| formula | symmetry | case | theory | distance from the Ta atom to its nearest neighbour, S (charge +5) [Å] | distance from the Ta atom to its nearest neighbour, S (charge +3) [Å] | distance from the Ta atom to its nearest neighbour, S (charge +2) [Å] | distance from the Ta atom to its nearest neighbour, Zn (charge +1) [Å] | distance from the Ta atom to its nearest neighbour, S (charge -1) [Å] |
|---|---|---|---|---|---|---|---|---|
| ordered ZnSe₀.₂₅S₀.₇₅ | No. 215 | tantalum interstitial (Taᵢ), an ordered alloy | r2SCAN | 2.28 | 2.59 | 2.67 | 2.47 | 2.47 |